ordered BeSiP1.5As0.5 (No. 5) | TASK | mean electron effective mass: 0.34 m_e
barium thioaluminate (BaAl2S4) (No. 97) | SG4 (remark: doubtful) | mean electron effective mass: 0.60 m_e
Cd3HgZn2Te3Se3 (No. 8) | r2SCAN | mean electron effective mass: 0.08 m_e
potassium hexafluorozirconate (K2ZrF6) (No. 162) | PBEsol | mean electron effective mass: 1.56 m_e
Cd5S3SeTe (R3m) | HSE06 | mean electron effective mass: 0.13 m_e
ordered Hg0.25Mg0.75S0.5Te0.5 (No. 156) | PBEsol | mean electron effective mass: 0.12 m_e
BiFeB2O6 (No. 148) | PBEsol (remark: not the ground state; doubtful: two programs disagree under PBEsol) | mean electron effective mass: 1.70 m_e
ordered Cs0.5Rb0.5AlS2 (No. 5) | r2SCAN-L | mean electron effective mass: 0.36 m_e
ordered Cs0.25Rb0.75Sr0.5Ca0.5As (No. 42) | r2SCAN+D3(BJ) | mean electron effective mass: 0.25 m_e
barium aluminum tantalate (Ba2AlTaO6) (No. 225) | PBEsol | mean electron effective mass: 0.84 m_e
Ca2LaTaO6 (No. 12) | TM | mean electron effective mass: 0.75 m_e
ordered LaTa0.5Nb0.5Se4 (No. 5) | r2SCAN | mean electron effective mass: 0.46 m_e
CsKSe (No. 129) | LDA | mean electron effective mass: 0.25 m_e
Ga7P5As2 (R3m) | PBEsol | mean electron effective mass: 0.19 m_e
Ga2AlP2N (No. 8) | PBEsol | mean electron effective mass: 0.13 m_e
LiAg2In3O6 (No. 12) | PBEsol | mean electron effective mass: 0.41 m_e